At the r2SCAN+rVV10 level, B2 Br15 Tb10 [P1̄] shows a real part of the dielectric constant at a wavelength of 633 nm of 5.5 and an ε2 at 633 nm of 3.9.
According to r²SCAN, Rh3 Ru1 Sc4 [I4/mmm] has a minimum Sc–Rh interatomic distance of 2.76 angstrom and a minimum Sc–Ru interatomic distance of 2.76 angstrom.